Computed values

formula & system & method & remark & closest bonding distance of adsorbate O to surface Zr [Å] & shortest hydrogen bond donated by surface O-H groups, H···Cl distance [Å] & largest change in S–Cl bond distance upon adsorption [Å] & largest change in S–O bond distance upon adsorption [Å] \\
\hline
SOCl2 adsorbed on hydroxylated m-ZrO2(-111), 4.5 bridging OH nm⁻² & coverage 0.75 × 10¹⁴ cm⁻², molecular state & r2SCAN+rVV10 & at best metastable, as a reacted form is lower in r2SCAN+rVV10 & 2.44 & 2.52 & 0.041 & 0.024 \\